LAK gives LiSr$_{2}$Ge$_{3}$ (space group Fddd) (r2SCAN-relaxed structure, a < b < c) (remark: its Fermi surface is small, so slight doping could change this greatly) a specific Sharvin conductance, (001) plane of 0.0327 ×10¹⁵ S/m², a specific Sharvin conductance, (100) plane of 0.0358 ×10¹⁵ S/m², a specific Sharvin conductance, (010) plane of 0.0554 ×10¹⁵ S/m², a specific Sharvin conductance, (110) plane of 0.0435 ×10¹⁵ S/m², a specific Sharvin conductance, (101) plane of 0.0357 ×10¹⁵ S/m² and a specific Sharvin conductance, (011) plane of 0.0484 ×10¹⁵ S/m².